Within HSE06, TiNbW2N4 in Amm2, orthorhombic is found to have an enthalpy of formation of -0.92 eV atom⁻¹.
Rb4PbP2 in R-3m, rhombohedral was studied in MACE-MPA-0 (machine-learned potential), where its enthalpy of formation equals -0.13 eV atom⁻¹.
Be2Si2PSb3 in C2, monoclinic was studied in MACE-MPA-0 (machine-learned potential), where its enthalpy of formation equals 0.01 eV atom⁻¹.
Sn2GeS3Se3 in P3m1, trigonal was studied in r2SCAN+D3(BJ)-ATM, where its enthalpy of formation equals -0.39 eV atom⁻¹.
Within vdW-DF-cx, TaSn3S5Se3 in Pm (remark: doubtful: it includes the strain energy of another functional's geometry) is found to have an enthalpy of formation of -0.58 eV atom⁻¹.
CsRbCd2P2 in P4mm, tetragonal was studied in HSE06, where its enthalpy of formation equals -0.39 eV atom⁻¹.
Within LDA, SiTe2F5 in C2/m, monoclinic (remark: doubtful: it includes the strain energy of another functional's geometry) is found to have an enthalpy of formation of -2.34 eV atom⁻¹.
Within MACE-MPA-0 (machine-learned potential), Ba2ZrGeO6 in P4/mmm is found to have an enthalpy of formation of -2.80 eV atom⁻¹.